tetragonal LuRu4Sn2V (P4/mmm) by r²SCAN => bulk modulus K 204 GPa